First-principles data

Compound  Space group  Theory  Work function [eV]
(111) Th₂B₂C₃ surface  Pnnm, No. 58  r²SCAN  2.8